Simulation summary

Compound; Symmetry; Case; Theory; Work function [eV]
Ag2Al; C2/c; (100) surface, 14.2 Å film; r2SCAN+D3(BJ); 4.19